First-principles data

| Crystal | Space group | Theory | Result |
|---|---|---|---|
| LiInTiS4 | Imma, orthorhombic | r2SCAN | magnetic moment 0.00 μB per atom |
| RbBiTi2O6 | Amm2, orthorhombic | LDA, of the electrons alone | optical refractive index 2.393; birefringence Δn 0.120 |